Calculated properties

Formula & System & Theory & Remark & Result \\
\hline
adsorbed CH3C(O)2CC(CH)O on Ru(10-15) & - & r²SCAN+rVV10//rev-vdW-DF2 & the same calculation in rev-vdW-DF2 missed its lab check & E_f [CH4(g)/H2O(g)/H2(g) reference] 4.81 eV \\
Ir(CH3C(O)CC(CH3)O)(CO)2 adsorbed on Ir(111) precovered with 5.6 CO per nm² & 1.61 nm² surface supercell & r²SCAN+rVV10//rev-vdW-DF2 & the same calculation in rev-vdW-DF2 missed its lab check on clean surfaces & formation energy referenced to solid Ir and gas-phase CH4, H2O and H2 8.39 eV; ΔΔE_ads vs. clean surface (positive = weaker binding) 0.65 eV \\
a-In-Zn-O (In:Zn = 1:5) containing an F_i defect & mean over sites, EF = Ec, versus ½F2 & DD-PBE0 & a learned potential made the glass; not checked against measurements & formation energy at charge -1 -3.38 eV \\
BCl2 adsorbed on W(110) & - & optB88-vdW//rev-vdW-DF2 & the same calculation in rev-vdW-DF2 missed its lab check; some starts fell apart, so it may be short-lived & E_f [HCl(g)/BH3(g)/H2(g) reference] -3.31 eV \\
interstitial H near the a-HfO2/a-In3GaZn2O8 interface & site in a-In3GaZn2O8 at 7.0 Å from interface no. 2, bound to 1 O in the +1 state and to 2 In in the -1 state, Fermi energy at the a-In3GaZn2O8 valence band edge, vs. H2 molecules & DFT-HSE06 & one site in one model; not checked against measurements & formation energy of the defect with charge q = +1 -2.90 eV \\
Hf(NH)I4 adsorbed on Hf/N-terminated HfN(100) & - & rev-vdW-DF2 & this method missed its lab check; the program warned about an electronic state & formation energy referenced to solid Hf and gas-phase HI, NH3 and H2 -10.70 eV \\
self-trapped holes (a peroxide at charge +2) in amorphous InGaZnO4 of low density (5.53 g/cm³) & on atoms within a few Å of an O site at the top of the valence band, originally bonded to Ga at 2.00 Å, Zn at 2.06 Å, In at 2.08 Å, In at 2.16 Å, Fermi level at the conduction band minimum, against the perfect film & DFT-HSE06 & a learned potential made the glass; not checked against measurements, and a related check on crystals missed; one site in one model; includes a lasting rearrangement of the glass & formation energy at charge +2 3.76 eV \\
Ta(CH3)2(NH3)Cl2(ads) on nitrogen-terminated ε-TaN(10-11) & - & optB88-vdW//rev-vdW-DF2 & the same calculation in rev-vdW-DF2 missed its lab check & ΔE_form, energy zero set by solid Ta and CH4, HCl, NH3 and H2 gases -4.60 eV \\
interstitial O in non-crystalline Ga2O3 & Fermi level at the CBM, chemical potential set by ½O2, site forming a peroxide-type O–O dimer in the 0 charge state, with Ga neighbors at 1.97 and 1.98 Å from one atom and 1.94 and 1.95 Å from the other & DFT-HSE06 & a learned potential made the glass; not checked against measurements, and a related check on crystals missed; one site in one model & formation energy at charge 0 0.96 eV; formation energy at charge -2 -2.19 eV \\
Mo/N-terminated β-Mo2N(001) with adsorbed CNH & - & r²SCAN+rVV10//rev-vdW-DF2 & the same calculation in rev-vdW-DF2 missed its lab check; the program warned about an electronic state & E_f [CH4(g)/NH3(g)/H2(g) reference] 1.09 eV \\
Ti(CH3CH(CH3)O)4(NH3) adsorbed on N/Ti-terminated TiN(100) & - & RPBE//rev-vdW-DF2 & the same calculation in rev-vdW-DF2 missed its lab check & ΔE_form, energy zero set by solid Ti and CH4, H2O, NH3 and H2 gases 6.64 eV \\
adsorbed RhO on Rh(111) & - & RPBE//rev-vdW-DF2 & the same calculation in rev-vdW-DF2 missed its lab check & formation energy (reference species: Rh(s), H2O(g), H2(g)) 2.26 eV \\
single N-for-O substitution in an amorphous oxide with cation composition In:Ga:Zn = 1:1:2 & for EF at the conduction band minimum and ½N2 and ½O2 reservoirs, at the oxygen site formerly bound to zinc at 1.97 and 2.07 Å and indium at 2.13 and 2.29 Å & HSE06 (relaxed in HSE06) & a learned potential made the glass; not checked against measurements, and a related check on crystals missed; one site in one model & formation energy at charge +1 6.00 eV; formation energy at charge 0 4.87 eV; formation energy at charge -1 3.83 eV \\
ScHCl2(ads) on Al3Sc(111) with Al/Sc termination & - & rev-vdW-DF2 & this method missed its lab check & formation energy (reference species: Sc(s), HCl(g), H2(g)) -5.23 eV \\
adsorbed Mo(cyclo-CCHCHCHCH) on the (321) facet of molybdenum & - & RPBE//rev-vdW-DF2 & the same calculation in rev-vdW-DF2 missed its lab check & formation energy (reference species: Mo(s), CH4(g), H2(g)) 5.96 eV \\
atomic O adsorbed on Si-terminated ZrSi2(021) (axes c < a < b) & - & rev-vdW-DF2 & this method missed its lab check & reaction energy of formation from gaseous H2O and gaseous H2 -1.51 eV \\